Computed values

## indium monophosphide (InP), Se_P, growth conditions chosen to minimise the dopant's formation energy, chemical potentials of -1.31 eV (Se) and -0.71 eV (P) referenced to the elements
r2SCAN+rVV10 with HSE06 band edges results
remark: not checked against measurements
E_f(q = +1, EF = E_VBM): -0.80 eV
formation energy (EF = Eg/2): -0.09 eV

## scandium trialuminide (Al₃Sc) (space group Pm3̄m), substitutional Cr on the Al sublattice at an anti-phase boundary on (111), displacement vector 1/2[11̄0]
PBEsol on r2SCAN geometries results
remark: not checked against measurements; this method finds another magnetic state
segregation energy at the site closest to the fault plane (negative = bound): 0.038 eV
segregation energy at the lowest-energy site near the fault (negative = bound): -0.507 eV